1. non-crystalline ZrSiO$_{4}$, reaction Si-O + H2 → Si-H + H-O of one molecule with one Si-O bond, at one 1.59 Å bond of the attacked SiO4 unit, selected for low transition-state energy, the leaving O bridging 1 Si and 1 Zr at an angle of 126°: PBE0-D3(BJ) on r²SCAN+rVV10 geometries (remark: a learned potential made the glass; the attacked bond doesn't fully break) theoretical zone-centre energy gap of the cell at the product geometry 5.72 eV
2. amorphous GaZnO_x (Ga/Zn = 1/2), Zn atom (bonded to 4 O at 1.94 to 2.02 Å), non-defective cell, melt-quench realization 3: HSE06 on r²SCAN geometries (remark: such values missed their lab check; a learned potential made the glass; the sign means little, as η is near 1) C_Q(⁶⁷Zn) -20.3 MHz
3. dissociation of aqueous [Pd(C$_{2}$H$_{8}$N$_{2}$)(H$_{2}$O)$_{2}$]²⁺ into [Pd(C$_{2}$H$_{8}$N$_{2}$)(OH)(H$_{2}$O)]⁺ and H⁺, ligand, in any protonation state: ethylenediamine: DLPNO-CCSD(T)/CBS//B3LYP-D4 plus ωB97M-V/SMD solvation with no outer waters and a literature proton hydration energy (remark: the same calculation in ωB97M-V/SMD missed its lab check; the method's mean absolute error on like measurements is 4.4 log units) pK_a at 25 °C 4.1
4. HfS$_{2}$ under PtSSe (S-Pt-Se from the bottom), AbC CaB-stacked bilayer, anion positions in capital letters, lowest plane first, strained to remove the lattice mismatch: HSE06-D3(BJ) on r²SCAN+rVV10 geometries (remark: not checked against measurements) Δφ (electrostatic potential in vacuum, above minus below) 812.5 mV
5. monoclinic HfO$_{2}$, Ba$_{\mathrm{Hf}}$–Ta$_{\mathrm{Hf}}$ pair, N↑ − N↓ equivalent to 1 μB at q = +2 and 0 μB at q = +1: r2SCAN meta-GGA (remark: one charge would lose its carrier to a band; the host itself traps this carrier about as well; this method missed its lab check) (+/2+) CTL above the VBM -0.08 eV, (+/2+) CTL below the CBM 4.66 eV
6. interstitial H near the interface of SiO2 on relaxed Si0.75Ge0.25(001), 5.8 Å from interface 2 in a-SiO$_{2}$, bonded to 1 O for q = +1 and to 1 Si for q = -1: TASK (remark: one site in one model; shallow levels aren't counted; its depth differs with its charge) lowest-energy charge state with the Fermi level at the Si$_{0.75}$Ge$_{0.25}$ valence band edge 1 e, stable charge state for the Fermi level at the Si$_{0.75}$Ge$_{0.25}$ conduction band minimum -1 e
7. alpha-Al$_{2}$O$_{3}$, Ca$_{\mathrm{Al}}$–Ca$_{\mathrm{Al}}$ pair, charge-state-specific ground-state geometry: DD-r²SCAN (remark: the pair may not be bound; not checked against measurements) V$_{rel}$ (q = -2, E$_{F}$ = VBM) 25.1 Å^3, relaxation volume in charge state -2 with the Fermi level at the conduction band minimum 9.0 Å^3, formation energy shift per percent of tensile biaxial (001) strain, q = -2, at E$_{F}$ = E$_{V}$ -1027 meV/%, minimum ∂E$_{form}$/∂ε over orientations, uniaxial tension along [100] with lateral relaxation, charge state -2, Fermi level at E$_{v}$ -386 meV/%, strain coefficient of the formation energy (tension positive) for uniaxial loading along [100] with free lateral relaxation, most positive over orientations, charge -2, Fermi level at E$_{V}$ -341 meV/%
8. pristine anatase TiO$_{2}$(001), etch step COF2(g) → COF (on 1 O and 1 Ti) + F (on 1 Ti) (COF2 breaking its C-F bond), surface unit cell of 1.28 nm²: ωB97M-V//r²SCAN+rVV10 (remark: not checked against measurements; the adsorbed state is a chemically bound adduct; the path starts from an adduct; the surface is metastable, as it has a lower form) adsorption energy E$_{ads}$ prior to reaction, with negative values for exothermic adsorption -2.48 eV
9. the transition state of the gas-phase ligand exchange Co(Me-amd)2 + Al(CH3)3 → Co(Me-amd)(CH3) + Al(Me-amd)(CH3)2, quartet path, step 1 of 2; Me-amd: N,N'-dimethylacetamidinate: ωB97X-D3(BJ) fragment spin population of reactant 1 2.92
10. dissociation of adsorbed CH$_{3}$OH into adsorbed CH$_{3}$O and H on Ir(100): r²SCAN+rVV10//rev-vdW-DF2 (remark: not checked against measurements) ΔE$_{rxn}$ (species adsorbed separately) -0.60 eV
11. gaseous Pd(MeCp)(allyl), name: (allyl)(methylcyclopentadienyl)palladium: G0W0@ωB97X-D3(BJ)//ωB97X-D3(BJ) (remark: not checked against measurements) ionisation energy of occupied level 1, counted from the highest, degenerate levels grouped 7.0 eV, ionisation energy of occupied level 2, counted from the highest, degenerate levels grouped 7.9 eV, ionisation energy of occupied level 3, counted from the highest, degenerate levels grouped 8.9 eV, ionisation energy of occupied level 4, counted from the highest, degenerate levels grouped 9.3 eV, ionisation energy of occupied level 5, counted from the highest, degenerate levels grouped 9.7 eV, ionisation energy of occupied level 6, counted from the highest, degenerate levels grouped 10.2 eV
12. Sr and Si co-doped wurtzite GaN (25% and 25% of cation sites, respectively), unstressed single-domain crystal, disorder represented by a single Ga$_{24}$Sr$_{12}$Si$_{12}$N$_{48}$ quasirandom cell: r²SCAN+rVV10 (remark: functionals disagree widely) clamped-ion term e33^(0) -0.65 C/m², ion-relaxation contribution to e33 1.01 C/m²